Calculated properties

When U₃PaS₄ [R-3m, No. 166] is calculated with r²SCAN, the NN Pa–S separation is 2.78 Å and the NN U–S separation is 2.78 Å.

We ran r2SCAN+rVV10 on La4IrSe2S [P2/m] and found that its NN La–Ir separation is 2.84 Å, its NN La–S separation is 2.95 Å and its NN La–Se separation is 3.04 Å.

When Mo₂VSi₆ [C222, No. 21] is calculated with r²SCAN, the Si–Si nearest-neighbor distance is 2.49 Å, the NN V–Si separation is 2.50 Å and the NN Mo–Si separation is 2.54 Å.

We ran r²SCAN on Cu₁₅Mg₂Y₂ [R-3m, No. 166] and found that its Cu–Cu nearest-neighbor distance is 2.46 Å, its NN Mg–Cu separation is 2.59 Å and its NN Y–Cu separation is 2.98 Å.

We ran r²SCAN on AmCm₃V₄O₁₆ [C222, No. 21] and found that its NN V–O separation is 1.71 Å, its NN Am–O separation is 2.39 Å and its Cm–O nearest-neighbor distance is 2.39 Å.

We ran r2SCAN+rVV10 on TiRb₂IBr₅ [I4mm, No. 107] and found that its NN Ti–Br separation is 2.50 Å, its NN Ti–I separation is 2.79 Å and its NN Rb–I separation is 3.72 Å.

When C₂H₆N₂O [P2₁/c, No. 14] is calculated with r2SCAN+rVV10, the NN H–N separation is 1.01 Å, the NN C–H separation is 1.09 Å and the NN C–O separation is 1.25 Å.

When Ag₈GeTe₆ [P1, No. 1] is calculated with r2SCAN+rVV10, the NN Ge–Te separation is 2.54 Å and the NN Ag–Te separation is 2.75 Å.

When CaCoOsO6 [P312] is calculated with r2SCAN+U, the NN Co–O separation is 1.88 Å, the NN Os–O separation is 1.88 Å and the NN Ca–O separation is 2.38 Å.

When Be₂MgSrF₈ [C2/m, No. 12] is calculated with r²SCAN, the NN Be–F separation is 1.51 Å, the NN Mg–F separation is 1.91 Å and the NN Sr–F separation is 2.49 Å.

We ran r²SCAN on Ta₂Si₂O₁₂S [Cc, No. 9] and found that its NN S–O separation is 1.45 Å, its NN Si–O separation is 1.61 Å and its NN Ta–O separation is 1.86 Å.

When C₁₃H₁₆N₄O₂ [P2₁2₁2, No. 18] is calculated with r2SCAN+rVV10, the NN H–O separation is 0.98 Å, the NN H–N separation is 1.02 Å, the NN C–H separation is 1.08 Å, the NN C–O separation is 1.25 Å, the NN C–N separation is 1.34 Å and the C–C nearest-neighbor distance is 1.39 Å.

When Ir₁₂Mn₃Cr [P4/mmm, No. 123] is calculated with r²SCAN, the NN Cr–Ir separation is 2.68 Å, the Ir–Ir nearest-neighbor distance is 2.68 Å and the NN Mn–Ir separation is 2.69 Å.

When K3Y2NpTe6 [C2/m] is calculated with r2SCAN+rVV10, the NN Y–Te separation is 3.10 Å, the NN Np–Te separation is 3.16 Å and the NN K–Te separation is 3.45 Å.

We ran r2SCAN+U on USr₂NaF₈ [I4/mmm, No. 139] and found that its NN U–F separation is 2.43 Å, its NN Sr–F separation is 2.49 Å and its NN Na–F separation is 2.51 Å.

We ran r²SCAN on GaPt₂Ba [R-3m, No. 166] and found that its NN Pt–Ga separation is 2.60 Å and its NN Ba–Pt separation is 3.32 Å.

When ScPSe2S2 [P-1] is calculated with r2SCAN+rVV10, the NN P–S separation is 2.02 Å, the NN P–Se separation is 2.21 Å and the NN Sc–S separation is 2.56 Å.

When Ga₃LaCaS₇ [P2₁, No. 4] is calculated with r²SCAN, the NN Ga–S separation is 2.20 Å, the NN Ca–S separation is 2.82 Å and the NN La–S separation is 2.90 Å.

When Bi₆IrRh [P-1, No. 2] is calculated with r2SCAN+rVV10, the NN Rh–Bi separation is 2.70 Å and the NN Ir–Bi separation is 2.73 Å.

We ran r2SCAN+U on NiTl₂GeO₆ [C2/m, No. 12] and found that its NN Ge–O separation is 1.89 Å, its NN Ni–O separation is 2.04 Å and its NN Tl–O separation is 2.11 Å.

We ran r2SCAN+rVV10 on C₁₁H₁₃BrN₂O [P2₁, No. 4] and found that its NN H–N separation is 1.01 Å, its NN C–H separation is 1.08 Å, its NN C–O separation is 1.24 Å, its NN C–N separation is 1.33 Å, its C–C nearest-neighbor distance is 1.39 Å and its NN C–Br separation is 1.90 Å.

We ran r2SCAN+U on TlCr3O8 [C2/m] and found that its NN Cr–O separation is 1.60 Å and its NN Tl–O separation is 2.85 Å.

When RhPuH₃ [Pm-3m, No. 221] is calculated with r²SCAN, the NN Rh–H separation is 1.86 Å and the NN Pu–H separation is 2.63 Å.

When Ta₃S₄ [C2/m, No. 12] is calculated with r²SCAN, the NN Ta–S separation is 2.45 Å.

When Mg₃Si₄O₁₂ [Cc, No. 9] is calculated with r2SCAN+rVV10, the O–O nearest-neighbor distance is 1.59 Å, the NN Si–O separation is 1.62 Å and the NN Mg–O separation is 1.91 Å.

We ran r2SCAN+U on Cu3B7O13I [F-43c] and found that its NN B–O separation is 1.43 Å, its NN Cu–O separation is 2.02 Å and its NN Cu–I separation is 3.00 Å.

We ran r²SCAN on Pd₂CoTe₄ [C2/m, No. 12] and found that its NN Co–Te separation is 2.65 Å and its NN Pd–Te separation is 2.72 Å.

When Na₃FeAsO₇B [P2₁/m, No. 11] is calculated with r2SCAN+U, the NN B–O separation is 1.34 Å, the NN As–O separation is 1.68 Å, the NN Fe–O separation is 1.98 Å and the NN Na–O separation is 2.23 Å.

When C₄H₃BF₂LiNO₄ [Pnma, No. 62] is calculated with r2SCAN+rVV10, the NN C–H separation is 1.09 Å, the NN C–N separation is 1.15 Å, the NN C–O separation is 1.22 Å, the NN B–F separation is 1.37 Å and the NN Li–O separation is 1.98 Å.

We ran r²SCAN on Sr2CaAu4Sn3 [P-4m2] and found that its NN Au–Sn separation is 2.67 Å, its NN Ca–Au separation is 2.90 Å and its NN Sr–Au separation is 3.50 Å.

We ran r²SCAN on Zn₅VTi₆ [Cmmm, No. 65] and found that its NN Ti–Zn separation is 2.65 Å and its NN Ti–V separation is 2.70 Å.

We ran r²SCAN on Al₃Zn₄La₂Si [P-4m2, No. 115] and found that its NN Zn–Al separation is 2.51 Å, its NN Zn–Si separation is 2.57 Å and its NN La–Zn separation is 3.28 Å.